First-principles data

Formula & Space group & Functional & Spin splitting of the valence band [meV] & k-linear spin-splitting coefficient of the valence band [eV Å] & Conduction-band spin splitting Δc [meV] & CB spin-splitting coefficient α [eV Å] \\
\hline
Sr(HF2)2 & Fddd & r2SCAN with spin–orbit coupling & 0.00 & 0.00 & 0.00 & 0.00 \\